Crystal, Space group, Case, Method, Remark, Result, lab value
CaFeTeO6, #5, -, r²SCAN+U, the magnetic order is undecided, largest atomic moment 3.39 μB; magnetisation 0.41 T; lead of parallel spins over the best other order 0.0 meV per magnetic atom, -
La3CS2, C2/m, -, DFT-r2SCAN, -, shear modulus 49 GPa; Young's modulus 124 GPa, -
La5AuIn2, #55, -, DFT-r2SCAN, -, net moment 0.0 μB/atom, -
Bi3(TeO6)(BO3), P63, -, DFT-r2SCAN, -, energy of formation -1.6 eV/atom, -
Mn3In2Cl8, #12, -, DFT-r2SCAN, -, volume 28 Å³/atom, -
1T-platinum disulphide, -, -, r²SCAN+rVV10, -, density 7.68 g/cm³; energy above competing phases -98 meV/atom; cohesive energy 4.54 eV/atom, "density 7.85 g/cm³ (hexagonal, 298 K), cohesive energy 4.25 eV per atom (heats of formation)"
Ba2ZnS3, Pnma, -, DFT-r2SCAN, -, lattice thermal conductivity along a at 300 K by the Boltzmann equation in r2SCAN 1.86 W/(m K); lattice thermal conductivity along b at 300 K by the Boltzmann equation in r2SCAN 2.14 W/(m K); lattice thermal conductivity along c at 300 K by the Boltzmann equation in r2SCAN 1.55 W/(m K); free path beyond which half of the heat is carried at 300 K by the Boltzmann equation in r2SCAN 28.7 nm; mean lattice thermal conductivity with one isotope of each element at 300 K by the Boltzmann equation in r2SCAN 1.86 W/(m K); share of the heat-carrying phonons' scattering that is by four-phonon collisions at 300 K by the Boltzmann equation in r2SCAN 4.0 %, -
LiY2AlO, #123, (101) surface, DFT-r2SCAN, -, surface energy 1.4 J/m2, -
B11 TiAg, -, -, "r²SCAN, harmonic", -, "lowest optical phonon at Γ (negative if imaginary) by r2SCAN 92 cm⁻¹; highest phonon at Γ without the LO shift by r2SCAN 302 cm⁻¹; lowest phonon among the waves that double the cell (negative if imaginary) by r2SCAN 55 cm⁻¹; most imaginary phonon (negative, or 0 if there is none) by r2SCAN 0 cm⁻¹; top of the phonon spectrum by r2SCAN 304 cm⁻¹; mean phonon frequency by r2SCAN 166 cm⁻¹", -
Mg2Sn2As3P, #5, -, "a thermal average over PBEsol's bands (fitted to HSE06's, with spin-orbit coupling)", -, holes' conductivity mass on HSE06's bands 0.539 mₑ, -
Li6ZnGe2, #156, -, DFT-r2SCAN, -, energy of formation -0.3 eV/atom, -
antifluorite Mg2Ge, Fm-3m, -, DFT-HSE06, -, "complexity factor of the electrons in HSE06 3.2; electron mass in HSE06, in the lightest direction 0.26 mₑ; electron mass in HSE06, in the heaviest direction 0.26 mₑ; least vertical distance from the electrons' band to the next, near its edge, in HSE06 0.49 eV; assured complexity factor of the electrons in HSE06 3.2; assured density-of-states mass of the electrons in HSE06 0.56 mₑ", -